Calculated properties

According to HSE06, CsAlSe3 [Cc] has a formation energy of -1.06 eV/atom.